First-principles data

With DFT-r2SCAN, we obtain for an O atom (neighbours Zn at 1.90 Å (which has 4 O), Zn at 2.01 Å (4 O), In at 2.09 Å (5 O), In at 2.12 Å (6 O); 3.67 Å from the defect) at an O vacancy holding one H (charge +1; as H on metal; the missing O was bonded to 2 Ga and 2 Zn; nearest metals Zn at 1.7 Å, Ga at 1.7 Å, Ga at 2.3 Å, Zn at 2.6 Å and Zn at 3.6 Å) in InGaZnO4 (amorphous) (remark: not checked against measurements; a learned potential made the glass; without the cell's charged background, about 0.2 eV higher per unit of positive charge; with the core hole its sign may differ) an initial-state chemical shift of the O 1s binding energy from its mean in the defect-free film of -0.25 eV and a change in the atom's initial-state O 1s binding energy on introducing the defect of -0.31 eV.